| crystal | case | theory | remark | open-circuit LA velocity along c, v<sub>L</sub>^D [km/s] |
|---|---|---|---|---|
| wurtzite GaN co-doped with Zn (16.7% of cation sites) and Si (16.7% of cation sites) | (0001) film, equibiaxial strain -2%, one SQS realization, cell contents Ga<sub>32</sub>Zn<sub>8</sub>Si<sub>8</sub>N<sub>48</sub> | r2SCAN+rVV10 | not checked against measurements | 8.63 |
| wurtzite ZnO containing 16.7 at.% magnesium relative to total cations | (0001) film, equibiaxial strain -1%, one SQS realization, cell contents Zn<sub>40</sub>Mg<sub>8</sub>O<sub>48</sub> | r2SCAN meta-GGA | not checked against measurements | 6.86 |
| wurtzite AlN containing 25 at.% gadolinium relative to total cations | stress-free, Al<sub>36</sub>Gd<sub>12</sub>N<sub>48</sub> SQS supercell, one configuration | DFT (PBEsol) | - | 7.43 |
| wurtzite Al0.83Sc0.17N with In on 16.7% of the cation sites | stress-free, one quasi-random Al32Sc8In8N48 cell | HSE06 hybrid DFT | - | 8.66 |
| wurtzite AlN co-doped with Ca (16.7% of cation sites) and Si (16.7% of cation sites) | stress-free, Al<sub>32</sub>Ca<sub>8</sub>Si<sub>8</sub>N<sub>48</sub> SQS supercell, one configuration | DFT-LDA | - | 9.68 |
| wurtzite-type GaN | (0001) film, biaxial in-plane strain of +1% | DFT (PBEsol) | not checked against measurements | 7.83 |
| wurtzite AlN with Y on 16.7% of the cation sites | stress-free, one quasi-random Al40Y8N48 cell | HSE06 hybrid DFT | - | 9.26 |
| wurtzite GaN co-doped with Be (8.33% of cation sites) and Sn (8.33% of cation sites) | stress-free, Ga<sub>40</sub>Be<sub>4</sub>Sn<sub>4</sub>N<sub>48</sub> SQS supercell, one configuration | DFT (PBEsol) | not checked against measurements | 7.77 |